Compound, Space group, System, Theory, Remark, Result
N on O's site in amorphous InGaZnO4, -, "at an O site originally bonded to Ga at 1.85 Å, Zn at 2.05 Å, In at 2.16 Å, In at 2.55 Å", r2SCAN meta-GGA, "a learned potential made the glass; not checked against measurements, and a related check on crystals missed; one site in one model", "reaction energy of filling the O vacancy (negative if favourable) (from ½N2, charge 0 when empty and -1 when filled, Fermi level at the conduction band minimum) 0.06 eV; reaction energy of filling the O vacancy (negative if favourable) (from ½N2, charge +2 when empty and -1 when filled, Fermi level at the conduction band minimum) 0.55 eV"
gaseous AsI2, -, name: arsenic diiodide, CCSD(T)//ωB97X-D3(BJ), "not checked against measurements; a ground state's spin is unsure; probably a little low, as the bonds to iodine come out too short", anion vertical detachment energy 2.10 eV
reaction cyclo[CH(SiCl3)CHCHCHCH]* → cyclo[CH(SiCl2)CHCHCHCH]* + Cl* on Si-terminated hexagonal MoSi2(10-11), -, -, harmonic transition-state theory on r2SCAN+rVV10//rev-vdW-DF2, "the same calculation in rev-vdW-DF2 missed its lab check on barriers; the barrier may be too low, as DFT didn't follow the whole path", "log10 of the forward rate constant in s⁻¹ (200 °C) -3.5; log10 of the forward rate constant in s⁻¹ (300 °C) -0.6; log10 of the forward rate constant in s⁻¹ (400 °C) 1.4; log10 of the backward rate constant in s⁻¹ (300 °C, per site at unit coverages) -9.4; log10 of the reaction probability per collision from the gas (300 °C) -6.2"
"Si0.5Ge0.5(100), with OH on each dimer's Si and H on its Ge, on alternate sides of the row, after replacing 3.3 OH per nm² by Cl", -, "removal of one surface atom as SiCl(g), 1.23 nm² cell", HSE06//r2SCAN+rVV10, not checked against measurements; an upper bound; one random arrangement of the alloy, "removal energy (at the easiest site found, with any ligands taken from the surface) 5.53 eV"
Si₂Cl₆ on hydroxylated monoclinic ZrO₂(-111) with 4.5 bridging OH per nm², -, molecularly adsorbed at 0.75 per nm², rev-vdW-DF2//r2SCAN+rVV10, "not checked against measurements; partly dissociated, with a bond stretched by over 18%; a bond of the surface opens", adsorption energy (negative if bound) -2.12 eV
"Y-V co-doped m-ZrO₂ (P21/c), 9.38 cat% Y and 9.38 cat% V", -, "σ = 0, single SQS configuration, Zr₂₆Y₃V₃O₆₄", HSE06 hybrid DFT, -, mean static permittivity (at fixed strain) 22.2; lowest principal static permittivity (at fixed strain) 17.3; middle principal static permittivity (at fixed strain) 23.1; highest principal static permittivity (at fixed strain) 26.1
cubic carbon, Fd-3m, "primary C recoil, PKA coordinated by 4 C, 184-atom supercell, 0 K, recoil direction [0.69 1 -0.38], 54° from the direction to a bonded neighbor, impact parameter 0.8 Å with the C atom 4.3 Å ahead, single trajectory, PKA energy 46.9 eV", r2SCAN molecular dynamics, -, potential energy over the perfect crystal's (at 24.5 fs) 37.88 eV; potential energy over the perfect crystal's (at 37.18 fs) 35.88 eV; potential energy over the perfect crystal's (at 54.44 fs) 32.34 eV; potential energy over the perfect crystal's (at 81.93 fs) 31.47 eV; potential energy over the perfect crystal's (at 122.04 fs) 30.02 eV; potential energy over the perfect crystal's (at 181.55 fs) 26.09 eV
2H-WS2, P63/mmc, Au on W's site, r2SCAN+rVV10, -, "distance from the Au atom to its nearest neighbour, S (charge +1) 2.35 Å; displacement of the Au atom from the lattice site (charge +1) 0.49 Å; distance from the Au atom to its nearest neighbour, S (charge -1) 2.37 Å; displacement of the Au atom from the lattice site (charge -1) 0.62 Å"
CHC adsorbed on Ir(111) precovered with 3.9 I per nm², -, 1.03 nm² cell, rev-vdW-DF2, -, shortest bond from adsorbate C to surface Ir 1.90 Å; C-C bond length within the adsorbate 1.37 Å; C-H bond length within the adsorbate 1.09 Å
the gas-phase dissociative ionization e⁻ + AuMe(PH3) → AuMe + PH3⁺ + 2 e⁻, -, -, ωB97M-V//ωB97X-D3(BJ), not checked against measurements, thermochemical threshold energy at 0 K 11.29 eV
"P-substituted 4H-SiC (P63mc, 2.08% of C atoms replaced, dopant density 1.0×10²¹ cm⁻³)", -, "ordered neutral h-site dopants, 4 Si neighbors, undoped-host lattice (r2SCAN), site sym. 3m, w/o SOC", LAK on r2SCAN geometries, "the same calculation in HSE06 missed its lab check; another form is close in energy, and other methods may prefer it", calculated change in the band gap on doping (between the host-like band edges) -0.115 eV
α-quartz silica, P3₂21, "F-vacancy pair (F_O–V_Si), net charge -3 e", r2SCAN meta-GGA, -, Bader charge of Si (one atom 4.5 Å from the defect's centre) 3.24 e; Bader charge of O (one atom 4.6 Å from the defect's centre) -1.61 e; Bader charge of O (one atom 4.8 Å from the defect's centre) -1.61 e; Bader charge of Si (one atom 5.7 Å from the defect's centre) 3.18 e; Bader charge of O (one atom 6.0 Å from the defect's centre) -1.60 e
uncovered (111) face of CoSi₂ with a terminal silicon–cobalt–silicon trilayer, -, "O atom (in C2CoNO3; bonded to N) of reacted Co(CO)3(NO) (split into C2CoNO3 (on Co and Si) and CO (on Co)), adsorbed at an areal density of 0.91/nm²", r2SCAN ΔSCF on r2SCAN+rVV10 geometries, not checked against measurements; other products may be lower, "core-level O 1s binding-energy shift (relative to O bonded to N in gaseous Co(CO)3(NO), after adding the adsorbate-free surface's work function) -2.28 eV; initial-state part of the O 1s shift (relative to O bonded to N in gaseous Co(CO)3(NO), after adding the adsorbate-free surface's work function) 0.56 eV; final-state (screening) part of the O 1s shift (relative to O bonded to N in gaseous Co(CO)3(NO), after adding the adsorbate-free surface's work function) -2.84 eV"
an extra O atom in amorphous TaC, -, "in one cell, at the most stable site, with nearby atoms Ta 2.02, Ta 2.09, Ta 2.10, Ta 2.10 Å away", r2SCAN meta-GGA, "a most stable site has a host atom moved to another place, and a lower one may have been missed; a learned potential made the glass", Bader charge of O -1.30 e; rough partial volume of O 6.2 Å³; largest displacement of a host atom (one of C) 2.31 Å
epsilon-hafnium dihydride, -, DFT-r2SCAN optimised crystal structure, LAK, -, "product ρλ of resistivity and mean free path (constant mean free path, along a) 18.6 ×10⁻¹⁶ Ω m²; product ρλ of resistivity and mean free path (constant mean free path, along c) 18.1 ×10⁻¹⁶ Ω m²; product ρλ of resistivity and mean free path (constant mean free path, from the conductivity's mean over directions) 18.4 ×10⁻¹⁶ Ω m²"
a-InGaO (In:Ga = 1:1), -, "Ga atom (bonded to 4 O; 2.49 Å from the defect) at an O vacancy holding two H (charge 0; as two H on metals; the missing O was bonded to 1 In and 2 Ga; nearest metals Ga at 1.8 Å, In at 2.1 Å, Ga at 2.9 Å, Ga at 3.0 Å and Ga at 3.3 Å)", LAK on r2SCAN geometries, such values missed their lab check; a learned potential made the glass; includes a lasting rearrangement of the glass, quadrupole coupling C_Q of ⁷¹Ga 28.6 MHz